First-principles data

Q: What does ωB97M-V//r2SCAN+rVV10 give for butanethiol adsorbed on a-SiO₂ with a surface OH coverage of 4.1 per nm² (1.45 nm² of surface per supercell) (remark: not checked against measurements; one patch of a glass that a learned potential made; the slab has a lower form)?
A: The molecular adsorption energy (negative if bound) is -0.94 eV.

Task: estimate the rev-vdW-DF2//r2SCAN+rVV10 result for methoxo(methyl)bis(methylcyclopentadienyl)hafnium adsorbed on a full inhibitor layer of (dimethylamino)trimethylsilane (bound by SiMe3(NMe2) → SiC5H14N* + ½ H2; 1.9 per nm²) on clean ruthenium (0001) surface (1.57 nm² of surface per supercell) (remark: not checked against measurements).
Answer: molecular adsorption energy (negative if bound) -0.57 eV